First-principles data

Calculations on ErZrBi (P4/nmm, tetragonal) with r2SCAN+SOC (remark: doubtful) yield a density of states N(E) averaged over approximately E$_F$ ± 0.2 eV of 1.456 states/eV per atom. Calculations on MgZr2Mo (P4/mmm) (+2.25% uniaxial strain along [001]) with LDA yield a density of states N(E) averaged over approximately E$_F$ ± 0.2 eV of 1.029 states/eV per atom and an average Fermi velocity of 2.966 10⁵ m/s. With r2SCAN, we obtain for Pd$_4$Cd$_3$Ag$_2$ (Immm, orthorhombic) a density of states N(E) averaged over approximately E$_F$ ± 0.2 eV of 0.302 states/eV per atom. With r2SCAN, we obtain for VPtPdCu (F-43m) a density of states N(E) averaged over approximately E$_F$ ± 0.2 eV of 1.010 states/eV per atom and an average Fermi velocity of 2.259 10⁵ m/s. With r2SCAN, we obtain for Ba$_2$SrRuS$_6$ (I4/m, tetragonal) (external pressure of 1.5 GPa) (remark: doubtful: the average over energy may be far from the value at the Fermi level itself, and can even change the other way) a density of states N(E) averaged over approximately E$_F$ ± 0.2 eV of 0.365 states/eV per atom. Calculations on Ca$_2$WInO$_6$ (Fm$\bar{3}$m, cubic) with PBEsol (remark: doubtful: the average over energy may be far from the value at the Fermi level itself, and can even change the other way) yield a density of states N(E) averaged over approximately E$_F$ ± 0.2 eV of 0.703 states/eV per atom. Calculations on ZrNbSe$_2$Te$_2$ (P$\bar{3}$m1, trigonal) (using the ZrTiSe$_2$Te$_2$ cell parameters) with LDA yield a density of states N(E) averaged over approximately E$_F$ ± 0.2 eV of 0.672 states/eV per atom. With revTPSS, we obtain for CoNiAl$_3$ (Imm2, orthorhombic) ((100) plane strained biaxially by +1%) a density of states N(E) averaged over approximately E$_F$ ± 0.2 eV of 0.622 states/eV per atom. Calculations on rock-salt HgSe (external pressure of 1.5 GPa) with optB88-vdW yield a density of states N(E) averaged over approximately E$_F$ ± 0.2 eV of 0.553 states/eV per atom and an average Fermi velocity of 6.423 10⁵ m/s. With HSE06, we obtain for PuRhAl (P$\bar{6}$2m, hexagonal) (remark: not the ground state; doubtful: it relaxed to a cell whose proportions differ from the given one's by over 8%) a density of states N(E) averaged over approximately E$_F$ ± 0.2 eV of 0.590 states/eV per atom, a spin polarisation near the Fermi level of 12.24 % and a maximum atom-resolved spin moment of 4.828 μ_B. With r2SCAN+D3(BJ), we obtain for La₂OIBr (No. 12) a density of states N(E) averaged over approximately E$_F$ ± 0.2 eV of 0.884 states/eV per atom. Calculations on Y$_2$ZrIr$_3$ (P4/mmm, tetragonal) with PBEsol yield a density of states N(E) averaged over approximately E$_F$ ± 0.2 eV of 0.491 states/eV per atom. Calculations on Mo$_2$RhAg$_5$ (Amm2, orthorhombic) with HSE06 yield a density of states N(E) averaged over approximately E$_F$ ± 0.2 eV of 0.651 states/eV per atom. Calculations on CoRuAl (I4mm, tetragonal) with LDA yield a density of states N(E) averaged over approximately E$_F$ ± 0.2 eV of 1.012 states/eV per atom, an average Fermi velocity of 2.402 10⁵ m/s, a spin polarisation near the Fermi level of -7.89 %, a maximum atom-resolved spin moment of 1.292 μ_B, a MAE per atom (> 0 for easy axis) of 0.201 meV per atom and a K$_{MCA}$ (> 0 for an easy axis) of 2.608 MJ/m³. With PBEsol, we obtain for Rb2CoF6 (Fm-3m) a density of states N(E) averaged over approximately E$_F$ ± 0.2 eV of 0.896 states/eV per atom, a spin polarisation near the Fermi level of -100 % and a maximum atom-resolved spin moment of 0.801 μ_B. Calculations on Ti$_2$Nb$_2$WRu$_3$ (P4mm, tetragonal) with PBEsol yield a density of states N(E) averaged over approximately E$_F$ ± 0.2 eV of 0.557 states/eV per atom, a polycrystalline shear modulus in the Voigt-Reuss-Hill approximation of 81.56 GPa, a VRH Young's modulus of 219.5 GPa, a C$_{11}$ of 367.8 GPa, a C$_{13}$ of 158.4 GPa and a C$_{33}$ of 404.1 GPa. With PBEsol, we obtain for famatinite Cu$_3$SbS$_4$ (ε = +1% along [001], all other strain components zero) a density of states N(E) averaged over approximately E$_F$ ± 0.2 eV of 0.262 states/eV per atom, a strain energy of 0.508 meV per atom and a uniaxial stress (+ tensile, − compressive) of 1.012 GPa. With r2SCAN+rVV10, we obtain for MgCeNi$_2$P$_2$ (P$\bar{3}$m1, trigonal) a density of states N(E) averaged over approximately E$_F$ ± 0.2 eV of 0.463 states/eV per atom. Calculations on LaCuAl (P-6m2) with MS-PBEl yield a density of states N(E) averaged over approximately E$_F$ ± 0.2 eV of 1.025 states/eV per atom and an average Fermi velocity of 2.925 10⁵ m/s. With PBEsol, we obtain for PtCuAl$_6$ (P4/mmm, tetragonal) (external pressure of 3 GPa) a density of states N(E) averaged over approximately E$_F$ ± 0.2 eV of 0.356 states/eV per atom. With AM05, we obtain for Y$_2$Ir$_4$InGe$_3$ (P$\bar{4}$m2, tetragonal) a density of states N(E) averaged over approximately E$_F$ ± 0.2 eV of 0.571 states/eV per atom. Calculations on Ta$_3$Os (Pm$\bar{3}$n, cubic) (-0.75% uniaxial strain parallel to [110]) with PBEsol yield a density of states N(E) averaged over approximately E$_F$ ± 0.2 eV of 0.578 states/eV per atom, a strain energy of 0.804 meV per atom and a uniaxial stress (+ tensile, − compressive) of -2.014 GPa. With HSE06, we obtain for Ti$_5$Pt$_4$Au (P4/mmm, tetragonal) a density of states N(E) averaged over approximately E$_F$ ± 0.2 eV of 0.793 states/eV per atom. With PBEsol, we obtain for WNi$_2$Si$_3$ (R3m, rhombohedral) a density of states N(E) averaged over approximately E$_F$ ± 0.2 eV of 0.429 states/eV per atom.